With transition-state theory with Eckart tunneling on PW6B95-D3(BJ)//ωB97X-D3(BJ), we obtain for the gas-phase ligand exchange HfCl4 + Si2H6 → HfHCl3 + SiH3SiH2Cl (remark: not checked against measurements) a log10 of the rate constant in cm³ molecule⁻¹ s⁻¹ (100 °C, high-pressure limit) of -28.9, a log10 of the rate constant in cm³ molecule⁻¹ s⁻¹ (200 °C, high-pressure limit) of -25.8, a log10 of the rate constant in cm³ molecule⁻¹ s⁻¹ (300 °C, high-pressure limit) of -23.8 and a log10 of the rate constant in cm³ molecule⁻¹ s⁻¹ (400 °C, high-pressure limit) of -22.4. With LC-ωPBE-D3(BJ)/SMD//B3LYP-D4, we obtain for the aqueous cleavage of the Ge-F bond of [GeF5-F]²⁻ by OH⁻ (3 further explicit waters, etchant at 1 mol/L, dissociative path) (remark: this method missed its lab check; continuum solvation is poor at so high a charge; rough, as its top isn't a saddle) a Gibbs energy barrier at 25 °C (largest rise from the reactants or any minimum reached first) of 145.8 kJ/mol and a log10 of the Eyring rate per bond in s⁻¹ (25 °C, 1 mol/L of etchant) of -12.8. Calculations on a phosphorus dopant on an oxygen site in alpha-alumina with HSE06 (remark: not checked against measurements) yield a zero phonon line (hole capture at charge -1) of 4.38 eV, a relaxation energy (hole capture at charge -1) of 1.16 eV, a mean phonon energy (hole capture at charge -1) of 86 meV, a lower bound on the Huang Rhys factor (hole capture at charge -1) of 13.6, a classical barrier to nonradiative capture (hole capture at charge -1) of 2.23 eV and an emission peak if radiative (hole capture at charge -1) of 3.22 eV. With transition-state theory on r2SCAN-D4//PBE0-D3(BJ), we obtain for the gas-phase reaction Ta(NEtMe)5 + HF → TaF(NEtMe)4 + HNEtMe (remark: not checked against measurements; the reactants first form a complex; the barrier from the reactants' complex may be much higher) a log10 of the rate per molecule in s⁻¹ under 100 Pa of the co-reactant (200 °C) of 4.7, a log10 of the rate per molecule in s⁻¹ under 100 Pa of the co-reactant (300 °C) of 4.1 and a log10 of the rate per molecule in s⁻¹ under 100 Pa of the co-reactant (400 °C) of 3.8. With scalar-relativistic ωB97M-V, we obtain for an isolated pair of neutral B and F atoms (lowest electronic state found, relative to the separate atoms) (remark: not checked against measurements) an interaction energy (0.25 Å apart) of 703.4 eV, an interaction energy (0.3 Å apart) of 481.1 eV, an interaction energy (0.35 Å apart) of 349.2 eV, an interaction energy (0.4 Å apart) of 260.9 eV, an interaction energy (0.45 Å apart) of 192.6 eV and an interaction energy (0.5 Å apart) of 139.3 eV. Calculations on substitutional Cl on the Si site at the Σ3 (112)[1-10] symmetric tilt grain boundary in CoSi2 (fluorite structure) (areal solute density 1/1.04 nm⁻²) with RPBE (remark: not checked against measurements; the fracture surfaces are metastable) yield a Rice-Wang change in the work of separation per solute atom (negative if embrittling) (solute left where the cleavage finds it) of -2.52 eV. Calculations on the etch step (*N)2SiF2 + NH3(g) → (*N)SiF2(NH2) + *NH (NH3 breaking the Si-N back bond; once the site has reacted with 1 HF; the site also has a dative bond to *NH2) on β-Si3N4(0001) with 6.0 NH2 and 6.0 NH per nm² (1.50 nm² cell) with transition-state theory on ωB97M-V//r2SCAN+rVV10 with a CCSD(T) cluster correction (remark: r2SCAN+rVV10 missed its lab check on barriers) yield a log10 of the rate of crossing the barrier in s⁻¹ (from the gas at 1 Torr, per free site, 25 °C) of -18.7, a log10 of the rate of crossing the barrier in s⁻¹ (from the gas at 1 Torr, per free site, 250 °C) of -10.0, a log10 of the rate of crossing the barrier in s⁻¹ (from the gas at 1 Torr, per free site, 600 °C) of -5.3, a log10 of the rate constant of crossing the barrier in s⁻¹ (from the adsorbed state, 25 °C) of -14.9, a log10 of the rate constant of crossing the barrier in s⁻¹ (from the adsorbed state, 250 °C) of -3.7 and a log10 of the rate constant of crossing the barrier in s⁻¹ (from the adsorbed state, 600 °C) of 2.2. With RPBE, we obtain for the Ru vacancy on Al-terminated Os2Al3-type Ru2Al3(101) (ideal cut, lowest-energy termination) (remark: the same calculation in r2SCAN missed its lab check on pure metals' adatoms; its lowest form is Al vacancy plus Al on Ru's site; a lower path may exist; this ideal face wouldn't be stable in equilibrium; uses lower magnetic states in which it wasn't relaxed) a migration barrier (across [010]) of 3.17 eV, an activation energy of diffusion, formation plus migration (across [010], stoichiometric crystal at 300 °C) of 4.16 eV and a migration barrier counted from the lowest metastable state on its path (across [010]) of 3.13 eV. With r2SCAN+rVV10, we obtain for the etch step *AlF + *F → AlF2(g) (the Al is an adatom, and takes F from the terrace) on RuAl(110) at a terrace F density of 9.0 per nm² (periodic surface cell, 1.00 nm² in area) (remark: not checked against measurements; its electronic state is in doubt; r2SCAN+rVV10's magnetism here may be an artefact; the open-shell product is less sure) a reaction energy (to the separated products) of 2.72 eV and a desorption energy of the gaseous product of 3.07 eV. With HSE06 (partly with r2SCAN force constants) + T-matrix and Boltzmann transport, we obtain for a phosphorus dopant on an oxygen site in wurtzite zinc oxide (P6_3mc, #186) (1 × 10²⁰ cm⁻³ neutral defects, each with 1 unpaired spin) (remark: the same calculation in r2SCAN missed its lab check; leaves out scattering by the defect's spin or reorientation; the change in the bonds probably reaches beyond the atoms calculated) a mean phonon-defect scattering rate from the mass change alone (1.5 THz) of 0.039 ns⁻¹, a mean phonon-defect scattering rate from the mass change alone (2 THz) of 0.12 ns⁻¹, a mean phonon-defect scattering rate from the mass change alone (3 THz) of 1.0 ns⁻¹ and a mean phonon-defect scattering rate from the mass change alone (4 THz) of 0.85 ns⁻¹. Calculations on Ru_n (n = 5) on bare rutile-phase TiO2(110) (best structure from the search, no reaction with the substrate) with PBEsol (remark: the same calculation in r2SCAN+rVV10 missed its lab check; depends on the slab's thickness) yield a binding energy per atom against isolated adatoms (positive if bound) of 1.94 eV, an energy to detach one atom as an isolated adatom of 2.78 eV, an energy per atom relative to the bulk metal of 2.52 eV, a binding energy per atom against free atoms (positive if bound) of 5.24 eV and an energy to split into adsorbed clusters of 3 and 2 atoms of 3.22 eV. With HSE06 on r2SCAN+rVV10 geometries, we obtain for layered hexagonal (held flat) GaN with Lu on 8.33% of the cation sites (clamped to the wurtzite phase's (0001) plane at -2% biaxial strain, one quasi-random Ga44Lu4N48 cell) (remark: this method missed its lab check) a calculated band gap (counting any defect levels) of 2.98 eV. With ωB97M-V//ωB97X-D3(BJ), we obtain for the gas-phase dissociation Mo(acac)2⁻ (rearranged) → Mo(acac)⁻ + acac (acac: acetylacetonato) (remark: not checked against measurements; a ground state's spin is unsure; spin-contaminated) a dissociation energy at 0 K of 5.32 eV. With ωB97M-V//ωB97X-D3(BJ), we obtain for SiHCl3 + HCOOH → SiHCl2OCHO + HCl (gas-phase protonolysis) a reaction enthalpy at 298 K of 2.3 kJ/mol, a Gibbs energy of reaction at 100 °C and 1 bar of 6.1 kJ/mol, a Gibbs energy of reaction at 200 °C and 1 bar of 7.2 kJ/mol, a Gibbs energy of reaction at 300 °C and 1 bar of 8.3 kJ/mol and a Gibbs energy of reaction at 400 °C and 1 bar of 9.3 kJ/mol. With r2SCAN with semicore states, we obtain for an O atom (bonded to 4 In at 2.10 to 2.32 Å) (the lower in coupling of 2 such) in In2O3 in the amorphous state (defect-free, melt-quenched sample 3) (remark: such values missed their lab check; a learned potential made the glass) a quadrupole coupling C_Q of ¹⁷O of -2.48 MHz. Calculations on a free-standing 0.69 nm thick (100) film of NbAs (I41md) (4 atomic layers, with 2.4 H atoms/nm² adsorbed in an ordered layer on the top face, 300 K, current along [010]) with PBEsol + non-self-consistent spin-orbit coupling on rescaled r2SCAN geometries (remark: not checked against measurements; a slightly lower magnetic state may exist) yield a ballistic conductance per width of 3.28 G₀/nm, a ballistic conductance per cross-sectional area of 0.370 ×10¹⁵ S/m², a ratio to the bulk's ballistic conductance per area of 7.97 and a ratio to the bulk's conductivity (at the same constant relaxation time) of 4.08. With r2SCAN+rVV10, we obtain for Hf[N(CH3)2]4 on pristine Ni(111) (not dissociated, surface concentration 1.20E14 cm-2) (remark: this method missed its lab check) an adsorption energy (negative if bound) of -3.06 eV. Calculations on Zn(C2H5)2/Cu(100) (clean surface) (not dissociated, surface concentration 0.99E14 cm-2) with r2SCAN+rVV10 (remark: this method missed its lab check) yield an adsorption energy (negative if bound) of -1.57 eV. Calculations on polar orthorhombic (Pca21) Hf0.5Zr0.5O2 with La on 6.25% of the cation sites, compensating vacancies on 1.56% of the O sites and uncompensated vacancies on 1.56% of the O sites (stress-free, one quasi-random Hf15Zr15La2O62 cell) with r2SCAN+rVV10 (remark: the gap is narrow, which makes responses unsure) yield a mean Born effective charge of La of 3.97 e, a mean Born effective charge of Hf of 5.28 e, a mean Born effective charge of Zr of 5.22 e and a mean Born effective charge of O of -2.67 e. Calculations on the reaction O-H* + Ru(chd)(CO)3 → O-Ru(CO)3(chd·H)* (Ru(chd)(CO)3 = tricarbonyl(1,3-cyclohexadiene)ruthenium) at a full inhibitor layer of trimethoxy(propyl)silane (bound by Si(nPr)(OMe)3 + H* → SiC5H13O2* + CH4O; 2.8 per nm²), less one molecule per cell, on amorphous SiO2 film surface with an areal OH density of 4.1/nm² (1.45 nm² of surface per supercell) with r2SCAN+rVV10 (remark: one patch of a glass that a learned potential made; the slab has a lower form) yield a reacting H-C distance at the transition state of 1.11 Å, a reacting Ru-O distance at the transition state of 2.87 Å, a reacting O-H distance at the transition state (shortest of 3) of 1.03 Å, a reacting O-H distance at the transition state (longest of 3) of 2.46 Å and a reacting Ru-C distance at the transition state of 2.69 Å. Calculations on a surface Mo atom (bonded to 10 Mo, and to C and S of the adsorbate; 0.2 Å above the adsorbate-free surface's top heavy atom) beside reacted thiophene (rearranged) on bare Mo(110) (coverage 0.89 per nm²) with r2SCAN on r2SCAN+rVV10 geometries (remark: other products may be lower) yield a Bader charge of Mo (ground state) of 0.45 e and a Bader charge of Mo (with the core hole, counting its charge) of -0.02 e. Calculations on the 180° wall between polar domains on the (10-10) plane of wurtzite Al0.417Ga0.583N (IDB* boundary (zigzag), random-alloy model with 216 sites, one configuration only) with HSE06 on r2SCAN+rVV10 geometries (remark: not checked against measurements) yield a wall energy of 301 mJ/m² and a mean barrier for the wall to move one step, held flat of 564 mJ/m². Calculations on aqueous C2H6NO2⁺ (singlet, protonated at O on N, amide N and carbonyl O; ligand, in any protonation state: acetohydroxamate) with ωB97M-V/SMD//B3LYP-D4 with no outer waters yield an intrinsic atomic orbital charge on the most negative donor atom of -0.46 e and an intrinsic atomic orbital charge on the most positive H of 0.451 e. With LAK + a Boltzmann-Landauer line model, we obtain for a polycrystalline hcp Ru interconnect line with a 1 nm nonconducting liner (trench twice as deep as wide, 295 K, diffuse walls, grain length three times the conductor's width) (remark: not checked against measurements; some of the line model's inputs missed their lab checks; the functionals differ widely on the bulk resistivity; the grain boundaries' resistance may not be converged) a resistance per length (12 nm wide trench) of 622 Ω/μm.